compound & space group & case & experiment & method & remark & result \\
\hline
GaSb-I & - & +1.2% shear deformation between [001] and [110] & unstrained GaSb (zincblende, F-43m): thermal conductivity = 33 W/(m K) (298 K) & PET-OMAD-S (machine-learned potential) & - & average lattice thermal conductivity at room temperature 27.37 W/(m·K); average lattice thermal conductivity of the isotopically pure crystal at room temperature 28.00 W/(m·K) \\
In4P3N & P-43m & - & - & PBEsol & - & average lattice thermal conductivity at room temperature 27.23 W/(m·K); average lattice thermal conductivity of the isotopically pure crystal at room temperature 27.33 W/(m·K) \\
ZnAl2Se4 & P-42m, No. 111 & - & - & r²SCAN & - & average lattice thermal conductivity at room temperature 11.70 W/(m·K); lattice thermal conductivity perpendicular to the c axis at room temperature 12.97 W/(m·K); κL along the c axis at room temperature 9.139 W/(m·K); average lattice thermal conductivity of the isotopically pure crystal at room temperature 12.34 W/(m·K) \\
3C-AlN & - & - & AlN (wurtzite, P63mc): thermal conductivity = 2.85 W/(cm K) (300 K, highest measured value) & PBEsol & - & average lattice thermal conductivity at room temperature 284.3 W/(m·K); average lattice thermal conductivity of the isotopically pure crystal at room temperature 284.8 W/(m·K) \\
GaBP2 & R3m, No. 160 & (0001) in-plane biaxial strain of +2% & - & PET-OMAD-S+D3(BJ) (machine-learned potential) & - & average lattice thermal conductivity at room temperature 43.41 W/(m·K); lattice thermal conductivity perpendicular to the c axis at room temperature 43.69 W/(m·K); κL along the c axis at room temperature 42.86 W/(m·K); average lattice thermal conductivity of the isotopically pure crystal at room temperature 46.35 W/(m·K) \\
InAlS3 & R3c, No. 161 & ε_[0001] = -1.5%, uniaxial & - & PET-OMat-S (machine-learned potential) & - & average lattice thermal conductivity at room temperature 3.059 W/(m·K); lattice thermal conductivity perpendicular to the c axis at room temperature 2.728 W/(m·K); κL along the c axis at room temperature 3.720 W/(m·K); average lattice thermal conductivity of the isotopically pure crystal at room temperature 3.064 W/(m·K) \\
Al2B3N5 & Imm2, No. 44 & (001) in-plane biaxial strain of +2% & - & PET-OMAD-S+D3(BJ) (machine-learned potential) & - & average lattice thermal conductivity at room temperature 85.64 W/(m·K); average lattice thermal conductivity of the isotopically pure crystal at room temperature 88.54 W/(m·K) \\
TiSnO4 & Pmma, No. 51 & 2/2 superlattice & - & PBEsol & - & average lattice thermal conductivity at room temperature 6.926 W/(m·K); average lattice thermal conductivity of the isotopically pure crystal at room temperature 6.966 W/(m·K) \\
AgAlSe2 & P-4m2 & -0.75% biaxial strain in the (001) plane & - & PET-OMAD-S (machine-learned potential) & - & average lattice thermal conductivity at room temperature 1.633 W/(m·K); lattice thermal conductivity perpendicular to the c axis at room temperature 1.900 W/(m·K); κL along the c axis at room temperature 1.099 W/(m·K); average lattice thermal conductivity of the isotopically pure crystal at room temperature 1.641 W/(m·K) \\
LaYO3 & P-3m1, No. 164 & 2/2 superlattice & - & r²SCAN & - & average lattice thermal conductivity at room temperature 2.988 W/(m·K); lattice thermal conductivity perpendicular to the c axis at room temperature 3.036 W/(m·K); κL along the c axis at room temperature 2.892 W/(m·K); average lattice thermal conductivity of the isotopically pure crystal at room temperature 2.989 W/(m·K) \\
B3N2P & I-4m2, No. 119 & (110) in-plane biaxial strain of -1.5% & - & PET-MAD-S 1.6 (machine-learned potential) & - & average lattice thermal conductivity at room temperature 186.8 W/(m·K); lattice thermal conductivity perpendicular to the c axis at room temperature 214.6 W/(m·K); average lattice thermal conductivity of the isotopically pure crystal at room temperature 206.2 W/(m·K) \\
Ga4PN3 & P63mc & - & - & PET-MAD-S 1.6 (machine-learned potential) & - & average lattice thermal conductivity at room temperature 51.84 W/(m·K); lattice thermal conductivity perpendicular to the c axis at room temperature 46.21 W/(m·K); κL along the c axis at room temperature 63.08 W/(m·K); average lattice thermal conductivity of the isotopically pure crystal at room temperature 54.22 W/(m·K) \\
Mg3BN3 & P63/m, No. 176 & under 12 GPa & - & PET-OMAD-S (machine-learned potential) & - & average lattice thermal conductivity at room temperature 26.38 W/(m·K); lattice thermal conductivity perpendicular to the c axis at room temperature 23.53 W/(m·K); κL along the c axis at room temperature 32.08 W/(m·K); average lattice thermal conductivity of the isotopically pure crystal at room temperature 27.62 W/(m·K) \\
TiGe3O8 & C222, No. 21 & - & - & PBEsol & - & average lattice thermal conductivity at room temperature 18.12 W/(m·K); average lattice thermal conductivity of the isotopically pure crystal at room temperature 18.44 W/(m·K) \\
ScAgSe2 & P-3m1, No. 164 & under 3 GPa & - & PET-OMAD-S (machine-learned potential) & - & average lattice thermal conductivity at room temperature 1.429 W/(m·K); lattice thermal conductivity perpendicular to the c axis at room temperature 1.534 W/(m·K); κL along the c axis at room temperature 1.220 W/(m·K); average lattice thermal conductivity of the isotopically pure crystal at room temperature 1.433 W/(m·K) \\
ordered In0.5Ga0.5Sb & P-4m2, No. 115 & 2/2 superlattice & In0.5Ga0.5Sb (alloy, F-43m): thermal conductivity = 0.053 W/(cm K) (polycrystal, 300 K) & PET-OMAD-S+D3(BJ) (machine-learned potential) & - & average lattice thermal conductivity at room temperature 6.792 W/(m·K); lattice thermal conductivity perpendicular to the c axis at room temperature 7.537 W/(m·K); κL along the c axis at room temperature 5.302 W/(m·K); average lattice thermal conductivity of the isotopically pure crystal at room temperature 6.837 W/(m·K) \\
t-HfO2 & - & (001) in-plane biaxial strain of -3.6% & unstrained HfO2 (phase not stated): thermal conductivity = 1.73 W/(m K) (ceramic, density 9.0 g/cm3), thermal conductivity = 1.67 W/(m K) (311 K) & PBEsol & doubtful: two programs disagree under PBEsol & average lattice thermal conductivity at room temperature 9.026 W/(m·K); lattice thermal conductivity perpendicular to the c axis at room temperature 10.43 W/(m·K); average lattice thermal conductivity of the isotopically pure crystal at room temperature 9.043 W/(m·K) \\
ordered Mg0.5Zn0.5O & I41/amd, No. 141 & ε_[001] = -2.4%, uniaxial & - & r²SCAN & - & average lattice thermal conductivity at room temperature 18.08 W/(m·K); lattice thermal conductivity perpendicular to the c axis at room temperature 18.03 W/(m·K); κL along the c axis at room temperature 18.19 W/(m·K); average lattice thermal conductivity of the isotopically pure crystal at room temperature 18.35 W/(m·K) \\
Ag2AlGaO4 & P-3m1, No. 164 & 1/1 superlattice & - & r²SCAN & - & average lattice thermal conductivity at room temperature 28.09 W/(m·K); lattice thermal conductivity perpendicular to the c axis at room temperature 29.41 W/(m·K); κL along the c axis at room temperature 25.46 W/(m·K); average lattice thermal conductivity of the isotopically pure crystal at room temperature 28.55 W/(m·K) \\
ordered Ga0.25Al0.75N & P-43m, No. 215 & under 10 GPa & - & PET-OMat-S (machine-learned potential) & - & average lattice thermal conductivity at room temperature 139.1 W/(m·K); average lattice thermal conductivity of the isotopically pure crystal at room temperature 148.5 W/(m·K) \\
ordered Ga0.25Al0.75Sb & R3m, No. 160 & - & - & PET-MAD-S 1.6 (machine-learned potential) & - & average lattice thermal conductivity at room temperature 33.50 W/(m·K); lattice thermal conductivity perpendicular to the c axis at room temperature 36.50 W/(m·K); κL along the c axis at room temperature 27.50 W/(m·K); average lattice thermal conductivity of the isotopically pure crystal at room temperature 34.08 W/(m·K) \\
ScZnAlO4 & R3m & -2.4% uniaxial strain along [0001] & - & r²SCAN & - & average lattice thermal conductivity at room temperature 17.86 W/(m·K); lattice thermal conductivity perpendicular to the c axis at room temperature 21.20 W/(m·K); κL along the c axis at room temperature 11.18 W/(m·K); average lattice thermal conductivity of the isotopically pure crystal at room temperature 18.21 W/(m·K) \\
NaAsS2 & Pm, No. 6 & - & - & PET-OMat-S (machine-learned potential) & doubtful & average lattice thermal conductivity at room temperature 2.530 W/(m·K); average lattice thermal conductivity of the isotopically pure crystal at room temperature 2.535 W/(m·K) \\
ordered Mg0.5Zn0.5Se & P-4m2, No. 115 & - & - & PET-OMat-S (machine-learned potential) & - & average lattice thermal conductivity at room temperature 12.99 W/(m·K); lattice thermal conductivity perpendicular to the c axis at room temperature 13.49 W/(m·K); κL along the c axis at room temperature 12.00 W/(m·K); average lattice thermal conductivity of the isotopically pure crystal at room temperature 13.76 W/(m·K) \\